A C atom (in C4H12N2Ti; bonded to 3 H and N; C-N 1.44 Å; one of 3 alike) of the adsorbed product of the step Ti(NMe2)3* → Ti(NMe2)2* + NMe2* (earlier: Ti(NMe2)4 dissociates at its bond to NMe2) on bare Cu(111) (coverage 1.14 per nm²) was studied in PBEsol ΔSCF on r²SCAN+rVV10 geometries (remark: not checked against measurements; the product may have lower forms), where its core-level C 1s binding-energy shift (relative to C bonded to 3 H and N in gaseous Ti(NMe2)4, a mean over 8 such atoms, after adding the adsorbate-free surface's work function) equals -0.18 eV.
Within HSE06 ΔSCF on r²SCAN+rVV10 geometries, a C atom (in a molecule with no bond to the surface; bonded to H, 2 C and Ru; one of 8 alike) of intact adsorbed Ru(EtCp)2 on a-Si₃N₄ with 4.3 NH₂ sites and 4.3 NH sites per nm² of surface (coverage 0.86 per nm²) (remark: not checked against measurements; one small patch, and a learned potential made the glass; the surface is metastable, as it has a lower form) is found to have a core-level C 1s binding-energy shift (relative to C bonded to H, 2 C and Ru in gaseous Ru(EtCp)2, a mean over 8 such atoms) of -0.90 eV.
Within r²SCAN ΔSCF on r²SCAN+rVV10 geometries, a C atom (in C12H14O3Y; bonded to 3 C and Y; C-C 1.41 to 1.50 Å, C-Y 2.69 Å) of the adsorbed product of the step O-Y(MeCp)2* + O3 → O-Y(MeCp)(MeCpO3)* (earlier: Y(MeCp)3 binds at O-H and loses MeCp as MeCpH) on α-cristobalite SiO2(101) with 4.9 single silanols per nm² (coverage 0.61 per nm²) (remark: not checked against measurements; the product may have lower forms) is found to have a core-level C 1s binding-energy shift (relative to C bonded to 3 C and Y in gaseous Y(MeCp)3) of -0.19 eV, an initial-state part of the C 1s shift (relative to C bonded to 3 C and Y in gaseous Y(MeCp)3) of 0.25 eV and a final-state (screening) part of the C 1s shift (relative to C bonded to 3 C and Y in gaseous Y(MeCp)3) of -0.44 eV.
Within HSE06 ΔSCF on r²SCAN+rVV10 geometries, a C atom (bonded to O and Co, and to O of the surface) of intact adsorbed dicobalt hexacarbonyl tert-butylacetylene on clean monoclinic HfO₂(1̄11) surface (coverage 0.76 per nm²) (remark: not checked against measurements; at best metastable, as a reacted form is lower; less sure, as electrons probably drifted into a level that the hole pulls down) is found to have a core-level C 1s binding-energy shift (relative to C bonded to O and Co in gaseous CCTBA, a mean over 6 such atoms) of -1.01 eV.
A C atom (bonded to 1 C at 1.52 Å and 3 Si at 1.97 to 1.98 Å; 1.6 Å from the defect's centre; 3.2 Å into the 4H-SiC from the interface at the C face (000-1) of 4H-SiC) at a Si vacancy (charge +2; 3.8 Å into the 4H-SiC from the interface at the C face (000-1) of 4H-SiC) in a stack of SiO2 on the polar faces of 4H-SiC was studied in HSE06 ΔSCF (remark: atoms' shifts narrowly missed their lab check; one small model of the interface; atoms move off their sites), where its C 1s BE shift vs. the same atom without the defect equals 1.91 eV.
A C atom (in C4H12NSi; bonded to 2 H, N and C; one of 2 alike) of reacted SiH2(NEt2)2 (split into C4H12NSi (on Si) and C4H10N (on Si)) on bare Si(100) slab with p(2×2) dimer buckling (coverage 0.42 per nm²) was studied in PBEsol ΔSCF on r²SCAN+rVV10 geometries (remark: not checked against measurements; other products may be lower), where its C 1s core-level shift (CLS) vs. gas-phase BDEAS C bonded to 2 H, N and C equals -0.11 eV.
A C atom (in C6H8N, which has no bond to the surface; bonded to H and 2 C; one of 5 alike) of reacted aniline (turned into C6H8N (with H from the slab, with no bond to the surface)) on hydroxylated (0001) surface of α-Al₂O₃ with OH coverages of 5.1 nm⁻² (terminal) and 5.1 nm⁻² (bridging) (coverage 0.73 per nm²) was studied in PBEsol ΔSCF on r²SCAN+rVV10 geometries (remark: not checked against measurements; other products may be lower), where its C 1s BE shift vs. C bound to H and 2 C in aniline vapor, averaged over 5 such atoms equals 1.23 eV.
A C atom (bonded to H and 2 C, and to W of the surface; one of 2 alike) of intact adsorbed (benzene)(1,3-cyclohexadiene)ruthenium on bare W(110) (coverage 0.88 per nm²) was studied in PBEsol ΔSCF on r²SCAN+rVV10 geometries (remark: not checked against measurements; partly dissociated, with a bond stretched by over 18%), where its core-level C 1s binding-energy shift (relative to C bonded to H, 2 C and Ru in gaseous Ru(C6H6)(chd), a mean over 6 such atoms, after adding the adsorbate-free surface's work function) equals -1.67 eV.
Within HSE06 ΔSCF on r²SCAN+rVV10 geometries, a C atom (in C11H19O2; bonded to O and 2 C; one of 2 alike) of reacted 2,2,6,6-tetramethyl-3,5-heptanedione (enol) (split into C11H19O2 (on Zr) and H (on O)) on hydroxylated monoclinic ZrO₂(1̄11) surface (4.5 bridging OH/nm²) (coverage 0.56 per nm²) (remark: not checked against measurements; other products may be lower; less sure, as electrons probably drifted into a level that the hole pulls down) is found to have a core-level C 1s binding-energy shift (relative to C bonded to O and 2 C in gaseous Hthd, a mean over 2 such atoms) of -0.76 eV.
A C atom (bonded to 3 H and C; C-C 1.53 Å; one of 3 alike) of intact adsorbed Hf(NEtMe)4 on O(2×2)/Ru(0001) surface with hcp-site O at 1/4 ML coverage (coverage 0.57 per nm²) was studied in PBEsol ΔSCF on r²SCAN+rVV10 geometries (remark: not checked against measurements; the hole is probably overscreened in this small cell; a charge-transfer final state, so the main line may lie higher), where its core-level C 1s binding-energy shift (relative to C bonded to 3 H and C in gaseous Hf(NEtMe)4, after adding the adsorbate-free surface's work function) equals 0.83 eV.
Within PBEsol ΔSCF on r²SCAN geometries, the Cᵢ-Sc(Si) complex in 4H-silicon carbide (4H polytype, charge -1, on the Si site with 4 C at 1.88 to 1.89 Å and the C site with 4 Si at 1.89 Å, atom: C with 1 C at 1.35 Å, 1 Si at 1.72 Å and 1 Sc at 2.10 Å, part of the defect) (remark: such values missed their lab check; less sure, as charge may have moved towards the hole) is found to have a C 1s core-level binding energy shift relative to the average over C sites in the perfect crystal of -0.45 eV.
Within r²SCAN ΔSCF on r²SCAN+rVV10 geometries, a C atom (bonded to O and 2 C) of intact adsorbed acetone on TiO₂(101) (anatase, clean surface) (coverage 0.86 per nm²) (remark: not checked against measurements; less sure, as electrons probably drifted into a level that the hole pulls down) is found to have a core-level C 1s binding-energy shift (relative to C bonded to O and 2 C in gaseous acetone) of 0.13 eV and a final-state (screening) part of the C 1s shift (relative to C bonded to O and 2 C in gaseous acetone) of -1.82 eV.
Within HSE06 ΔSCF on r²SCAN+rVV10 geometries, a C atom (bonded to H and 2 C, and to Ge of the surface) of intact adsorbed Pt(MeCp)Me3 on bare Ge(100) slab with p(2×2) dimer buckling (coverage 0.78 per nm²) (remark: not checked against measurements; partly dissociated, with a bond stretched by over 18%; at best metastable, as a reacted form is lower) is found to have a core-level C 1s binding-energy shift (relative to C bonded to H, 2 C and Pt in gaseous Pt(MeCp)Me3, 1.41, 1.43 and 2.33 Å from its heavy neighbours) of -1.12 eV.